{"compound": "HfNiRh2", "space_group": "P4/mmm", "method": "r2SCAN meta-GGA", "elastic constant (C11) [GPa]": 307, "elastic constant (C12) [GPa]": 143, "elastic constant (C13) [GPa]": 181, "elastic constant (C33) [GPa]": 314, "elastic constant (C44) [GPa]": 132, "elastic constant (C66) [GPa]": 138}
{"compound": "Sc5Se2", "space_group": "C2/c", "method": "r2SCAN meta-GGA", "elastic constant (C46) [GPa]": -13.9}
{"compound": "RhPt3Sb4", "space_group": "P2/m", "method": "r2SCAN meta-GGA", "elastic constant (C44) [GPa]": 33.8, "elastic constant (C55) [GPa]": 33.5, "elastic constant (C66) [GPa]": 34.9, "elastic constant (C15) [GPa]": -0.2, "elastic constant (C25) [GPa]": 0.3, "elastic constant (C35) [GPa]": 0.5}
{"compound": "PrRu2Al10", "space_group": "Cmcm", "method": "r2SCAN meta-GGA", "elastic constant (C44) [GPa]": 75.2, "elastic constant (C55) [GPa]": 79.1, "elastic constant (C66) [GPa]": 58.9}
{"compound": "BiInS3", "space_group": "Pnma", "method": "r2SCAN+rVV10", "elastic constant (C44) [GPa]": 17.9, "elastic constant (C55) [GPa]": 13.2, "elastic constant (C66) [GPa]": 31.0}
{"compound": "V5W4Rh", "space_group": "P4/mmm", "method": "r2SCAN meta-GGA", "elastic constant (C11) [GPa]": 395, "elastic constant (C12) [GPa]": 209, "elastic constant (C13) [GPa]": 174, "elastic constant (C33) [GPa]": 413, "elastic constant (C44) [GPa]": 53.7, "elastic constant (C66) [GPa]": 62.3}
{"compound": "TlAlF4", "space_group": "C2/c", "method": "r2SCAN meta-GGA", "elastic constant (C11) [GPa]": 83.8, "elastic constant (C12) [GPa]": 28.8, "elastic constant (C13) [GPa]": 33.5, "elastic constant (C22) [GPa]": 98.4, "elastic constant (C23) [GPa]": 30.8, "elastic constant (C33) [GPa]": 92.7}
{"compound": "CsCdAuS2", "space_group": "Cmme", "method": "r2SCAN+rVV10", "elastic constant (C44) [GPa]": 18.3, "elastic constant (C55) [GPa]": 11.4, "elastic constant (C66) [GPa]": 5.2}
{"compound": "CdZnSn2Sb4", "space_group": "I-4", "method": "r2SCAN+rVV10", "elastic constant (C16) [GPa]": -0.2}
{"compound": "Sc5MgIn2", "space_group": "Amm2", "method": "r2SCAN meta-GGA", "elastic constant (C11) [GPa]": 117, "elastic constant (C12) [GPa]": 44.3, "elastic constant (C13) [GPa]": 30.6, "elastic constant (C22) [GPa]": 96.5, "elastic constant (C23) [GPa]": 51.7, "elastic constant (C33) [GPa]": 114}
{"compound": "La3Ni2PtSn3", "space_group": "P-62m", "method": "r2SCAN meta-GGA", "elastic constant (C11) [GPa]": 141, "elastic constant (C12) [GPa]": 45.9, "elastic constant (C13) [GPa]": 73.0, "elastic constant (C33) [GPa]": 151, "elastic constant (C44) [GPa]": 53.5}
{"compound": "Mn3CrSe6", "space_group": "R-3", "method": "r2SCAN meta-GGA", "elastic constant (C11) [GPa]": 96.4, "elastic constant (C12) [GPa]": 35.5, "elastic constant (C13) [GPa]": 32.7, "elastic constant (C33) [GPa]": 70.4, "elastic constant (C44) [GPa]": 24.4, "elastic constant (C14) [GPa]": 0.5}